We ran rev-vdW-DF2 on the band of the N-H stretch of NH bonded to N and Ru (one mode per cell) at the reacting site after the step O-Ru(EtCp)* + N2H4 → O-Ru(NHNH2)* + EtCpH (earlier: Ru(EtCp)(dmpd) binds at O-H and loses dmpd as Hdmpd; dmpd = 2,4-dimethylpentadienyl) on hydroxylated (101) face of α-cristobalite SiO2 with 4.9 OH nm⁻² present as single silanols (in-plane cell area of 1.6 nm²) (remark: such values missed their lab check in r2SCAN+rVV10; the product may have lower forms) and found that its harmonic vibrational wavenumber ν̃ is 3253 cm^-1.